DFT results

HSE06 ΔSCF on r2SCAN+rVV10 geometries gives an N atom (in NO; bonded to O, and to C of the surface) of reacted NO (turned into CH3NO (with CH3 from the slab, on Si)) on amorphous SiO2 with 4.1 Si-CH3 groups/nm² (surface coverage 0.69 nm⁻²) (remark: not checked against measurements; one small patch, and a learned potential made the glass; other products may be lower; less sure, as electrons probably drifted into a level that the hole pulls down; about the mean of a spin-split line) a core-level N 1s binding-energy shift (relative to N bonded to 3 H in gaseous NH3) of 0.67 eV.
r2SCAN ΔSCF gives a defect pair of scandium at the aluminum position and scandium at the aluminum position in wurtzite AlN (space group P63mc, No. 186) (charge 0, atom: N with 4 Al at 1.91 to 1.94 Å and 1 Sc at 2.88 Å, 2.9 Å from the defect) (remark: such values missed their lab check) a core-level N 1s binding-energy shift (relative to the perfect crystal) of 0.29 eV, an initial-state part of the N 1s shift (relative to the perfect crystal) of 0.42 eV and a final-state (screening) part of the N 1s shift (relative to the perfect crystal) of -0.13 eV.
PBEsol ΔSCF on r2SCAN geometries gives a defect pair of nitrogen at the oxygen position and fluorine at the oxygen position in rhombohedral LaAlO3 (space group R-3c, No. 167) (charge 0, atom: N with 2 Al at 1.88 to 1.91 Å and 4 La at 2.52 to 2.76 Å, part of the defect) (remark: such values missed their lab check) a core-level N 1s binding-energy shift (relative to N on O's site at charge -1) of 0.21 eV.
PBEsol ΔSCF on r2SCAN geometries gives a defect pair of silicon at the boron position and oxygen at the nitrogen position in h-BN (at the measured lattice, charge -2, atom: N with 2 B at 1.42 to 1.43 Å and 1 Si at 1.79 Å, 1.6 Å from the defect) (remark: such values missed their lab check) a core-level N 1s binding-energy shift (relative to the perfect crystal) of -2.00 eV.
HSE06 ΔSCF on r2SCAN+rVV10 geometries predicts that an N atom (in C4H12N2Sn; bonded to 2 C and Sn, and to Hf of the surface) of the adsorbed product of the step O-H* + O-Sn(NMe2)3* → (O)2Sn(NMe2)2* + HNMe2 (earlier: Sn(NMe2)4 binds at O-H and loses NMe2 as HNMe2) on hydroxylated monoclinic HfO2(-111), with 2.3 terminal OH and 2.3 bridging OH per nm² (coverage 0.76 per nm²) (remark: not checked against measurements; the product may have lower forms) has a core-level N 1s binding-energy shift (relative to N bonded to 2 C and Sn in gaseous Sn(NMe2)4) of 0.34 eV.
RPBE ΔSCF on r2SCAN+rVV10 geometries predicts that an N atom (bonded to 2 C and Hf, and to Ni of the surface) of intact adsorbed HfCp(NMe2)3 on bare NiSi(010), in the setting Pnma, whose b is the shortest axis (coverage 0.44 per nm²) (remark: not checked against measurements; the thin slab distorts; the surface is metastable, as it has a lower form) has a core-level N 1s binding-energy shift (relative to N bonded to 2 C and Hf in gaseous HfCp(NMe2)3, a mean over 3 such atoms, after adding the adsorbate-free surface's work function) of 0.59 eV.
r2SCAN ΔSCF on r2SCAN+rVV10 geometries gives an N atom (bonded to 2 C and Hf, and to Ga of the surface) of intact adsorbed HfCp(NMe2)3 on clean GaAs(110) (surface coverage 0.74 nm⁻²) (remark: not checked against measurements) a core-level N 1s binding-energy shift (relative to N bonded to 2 C and Hf in gaseous HfCp(NMe2)3, a mean over 3 such atoms) of 0.60 eV, an initial-state part of the N 1s shift (relative to N bonded to 2 C and Hf in gaseous HfCp(NMe2)3, a mean over 3 such atoms) of 2.23 eV and a final-state (screening) part of the N 1s shift (relative to N bonded to 2 C and Hf in gaseous HfCp(NMe2)3, a mean over 3 such atoms) of -1.63 eV.
PBEsol ΔSCF on r2SCAN+rVV10 geometries predicts that an N atom (in C6H16NSi; bonded to 2 C and Si, and to Al of the surface) of the adsorbed product of the step SiH3* → SiH2* + H* (earlier: SiH3(NiPr2) dissociates at its bond to NiPr2) on bare α-Al2O3(0001) (coverage 0.73 per nm²) (remark: not checked against measurements; the product may have lower forms) has a core-level N 1s binding-energy shift (relative to N bonded to 2 C and Si in gaseous SiH3(NiPr2)) of -0.60 eV.